Computed values

## diamond cubic Si, Na-Au pair (Na_i–Au_Si), charge -2, atom: Au with 4 Si at 2.31 to 2.44 Å and 1 Na at 2.55 Å, part of the defect
PBEsol ΔSCF on r2SCAN geometries results
remark: such values missed their lab check, which had only other elements; the reference defect: the ground state's spin is unsure; one k-point can split like atoms by about 0.3 eV; the frozen core may make Au's shifts too large; less sure, as charge may have moved towards the hole
Au 4f BE shift referenced to the gold-on-silicon defect with charge -1: -0.90 eV